Calculations on HgZnSTe [No. 115] with SG4 yield a formation energy of -0.27 eV/atom.

With DFT-HSE06, we obtain for a (100)-oriented surface of La2Ag2O5 [No. 12] (18.4 Å film) a theoretical electronic band gap of 0.00 eV.

With PET-OMat-S (machine-learned potential), we obtain for the V_Ca⁰ defect (13-fold site) in Ca2Pb (dicalcium plumbide) [No. 62] (24-atom cell, Pb-rich) a defect formation energy of 1.01 eV.

Calculations on the Pd_Al defect in chalcopyrite silver aluminum sulfide [No. 122] (1 in 8) with DD-RSH-CAM yield a theoretical gap between the highest occupied and lowest unoccupied levels of 1.680 eV, a total spin magnetic moment of the cell of 3 μB and a largest single-site spin moment (m_max) of 1.224 μB.